thallium gallium aluminum nitride (Tl$_{2}$GaAl$_{2}$N$_{5}$) (I$\bar{4}$m2); DFT (r2SCAN) (remark: doubtful: the gap is so narrow that the bands may be inverted); hole mass (harmonic mean over directions): 0.120 m_e
BaGe$_{2}$Te$_{3}$ (P$\bar{3}$m1); revTPSS (remark: doubtful); hole mass (harmonic mean over directions): 0.288 m_e